First-principles data

Q: What does DFT (r2SCAN) give for Ti3Ni3In2Ga (Amm2, No. 38)?
A: The volume is 15.1 Å³ per atom.